Calculated properties

B₂La₂N₃Ni₂Y (space group I4/mmm), S-for-N substitution (next to 1 B), 1 out of 15
functional: PBEsol
energy of substitution: 1.2 eV

NaCdSb (space group P4/nmm), Cu substituting for Cd, 1 in 8
functional: r²SCAN+SOC
energy of substitution: 0.6 eV

monoclinic O₄SiSr₂, Be-for-Si substitution, 1 out of 4
functional: HSE06
energy of substitution: 6.3 eV

CsCl-type RuTi, Rh-for-Ru substitution, 1 out of 16
functional: r2SCAN
energy of substitution: 0.0 eV

RuV₂ (space group I4/mmm), Os-for-Ru substitution, 1 out of 9
functional: r2SCAN
energy of substitution: -0.1 eV

CCo₃Ga (space group Pm3̄m), Si-for-Ga substitution, 1 out of 7
functional: r2SCAN
energy of substitution: 0.0 eV

O₂Si (space group P6₃22), H-for-O substitution (site 1 of 2), 1 out of 24
functional: r2SCAN
energy of substitution: 7.1 eV

CaMg₄Pd₂ (space group P4₂/mnm), Al-for-Mg substitution, 1 out of 16
functional: r2SCAN
energy of substitution: -0.5 eV

AlAs₄Ga₃ (space group P4̄m2), S-for-As substitution (next to 2 Al and 2 Ga), 1 out of 16
functional: PET-MAD-S 1.6+D3(BJ) (machine-learned potential)
energy of substitution: -0.5 eV

GaSrZn₃ (space group I4mm), Ge-for-Ga substitution, 1 out of 5
functional: r2SCAN
energy of substitution: -0.3 eV

FeV₃ (space group Pm3̄n), Ni-for-Fe substitution, 1 out of 8
functional: PET-OMat-S (machine-learned potential)
energy of substitution: -0.1 eV

MgNi₂P₂ (space group I4/mmm), Co-for-Ni substitution, 1 out of 10
functional: AM05
remark: doubtful: it includes the strain energy of another functional's geometry
energy of substitution: -0.1 eV

BO₃SbSr₃ (space group P6₃/mmc), Bi-for-Sb substitution, 1 out of 6
functional: MS-B86bl
remark: doubtful: it includes the strain energy of another functional's geometry
energy of substitution: 0.4 eV

AuTlSb (space group Pna21), Pb substituting for Tl (site 2 of 2), 1 in 8
functional: AM05
remark: doubtful: it includes the strain energy of another functional's geometry
energy of substitution: 0.2 eV

In₆SSe₅ (space group P3m1), Ga-for-In substitution (site 2 of 6), 1 out of 18
functional: HSE06+D3(BJ)
remark: doubtful: it includes the strain energy of another functional's geometry
energy of substitution: -0.1 eV

L12 AgPt₃ (space group Pm3̄m), Sc-for-Pt substitution, 1 out of 24
functional: PBEsol
energy of substitution: -3.3 eV

GeHgRb₂Se₄ (space group I4̄), Ra-for-Rb substitution (8-fold site), 1 out of 8
functional: HSE06
energy of substitution: -0.7 eV

Pt₉Sn₂Zn (space group P4/mmm), Bi-for-Sn substitution, 1 out of 8
functional: OFR2
remark: doubtful: it includes the strain energy of another functional's geometry
energy of substitution: 1.3 eV

wurtz-stannite Ag₂CdS₄Si, Bi-for-Cd substitution, 1 out of 4
functional: PBEsol
energy of substitution: 1.8 eV

Sc3GeTe2 (space group C2/c), Ni substituting for Ge, 1 in 6
functional: LDA
remark: doubtful: it includes the strain energy of another functional's geometry
energy of substitution: 2.2 eV

Ba2Au3AgGa4 (space group C222), Ca substituting for Ba, 1 in 6
functional: PET-OMat-S (machine-learned potential)
energy of substitution: 0.2 eV

AgO₃V (space group C2/c), Ta-for-vanadium substitution, 1 out of 8
functional: r2SCAN
energy of substitution: -1.0 eV

O₇PbZr₃ (space group P2₁/m), F-for-O substitution (site 6 of 7), 1 out of 28
functional: SevenNet-l3i5 (machine-learned potential)
energy of substitution: 0.2 eV

Cd₅MgTe₆ (space group P4̄m2), As-for-Te substitution (site 1 of 3), 1 out of 12
functional: optPBE-vdW
remark: doubtful: it includes the strain energy of another functional's geometry
energy of substitution: 1.5 eV

GaSb₃Zr₂ (space group P4̄m2), Zn-for-Ga substitution, 1 out of 4
functional: rVV10
energy of substitution: 0.2 eV

Al₂Ga₂La (space group I4/mmm), Lu-for-La substitution, 1 out of 9
functional: optB88-vdW
remark: doubtful: it includes the strain energy of another functional's geometry
energy of substitution: 1.3 eV

NbW3Se7Te (space group P3m1), I substituting for Se (site 4 of 7), 1 in 21
functional: LDA
remark: doubtful: it includes the strain energy of another functional's geometry
energy of substitution: -0.2 eV

Co₇Mn₃Pt₂ (space group Pm), Ni-for-Co substitution (site 2 of 4), 1 out of 14
functional: PBEsol
remark: doubtful
energy of substitution: -0.1 eV

Ba₆Ga₅N (space group R3̄c), Sn-for-Ga substitution (4-fold site), 1 out of 10
functional: HSE06
energy of substitution: -0.3 eV

BCa₂FN₂ (space group Pnma), Ni-for-B substitution, 1 out of 8
functional: r²SCAN+rVV10
energy of substitution: 5.1 eV

Co₂NiSi₅Ti (space group P3m1), Nb-for-Ti substitution, 1 out of 4
functional: PBEsol
energy of substitution: 0.5 eV

Ga₃In₅Se₆Te₂ (space group P1), Pb-for-In substitution (site 1 of 5), 1 out of 10
functional: optPBE-vdW
remark: doubtful: it includes the strain energy of another functional's geometry
energy of substitution: 1.1 eV